compound & space group & system & functional & remark & result \\
\hline
ordered GaAs0.8Sb0.2 & R3m, no. 160 & - & GGA-PBEsol & without LO-TO splitting & highest-frequency Γ mode without LO–TO splitting 263 cm⁻¹ \\
ordered Sc0.5Al0.25In0.25N & Pmm2, no. 25 & - & PET-OMat-S+D3(BJ) (machine-learned potential) & - & volume 10.9 A^3/atom \\
Mg2SnSiN4 & I-4 & neutral Si-on-Sn antisite, 32-atom cell, from the pure elements & GGA-PBE & doubtful: it includes the strain energy of another functional's geometry & defect formation enthalpy ΔH_f -3.54 eV \\
HfZr3C4 & Pm-3m & - & SevenNet-0 (machine-learned potential) & - & formation energy from the elements -0.89 eV/atom \\